Calculated properties

distorted, bare (100) slab of cubic TaN, Cl atom (bonded to Ta, and to Ta of the surface; one of 4 alike) of intact adsorbed TaCl5, adsorbed at a surface density of 0.65 × 10¹⁴ per cm²
functional: r2SCAN+rVV10
remark: the thin slab distorts; the surface is metastable, as it has a lower form
bond length Cl-Ta: 2.51 Å
bond length Cl-Ta (to the surface): 2.48 Å
height above the adsorbate-free surface's top heavy atom: 1.8 Å

clean p(2×2)-reconstructed Si0.5Ge0.5(100) surface with asymmetric dimers, Cl atom (bonded to Ta, and to Si of the surface) of intact adsorbed TaCl5, adsorbed at a surface density of 0.82 × 10¹⁴ per cm²
functional: r2SCAN+rVV10
remark: one random arrangement of the alloy; partly dissociated, with a bond stretched by over 18%
bond length Cl-Ta: 2.84 Å
bond length Cl-Si (to the surface): 2.19 Å
height above the adsorbate-free surface's top heavy atom: 1.6 Å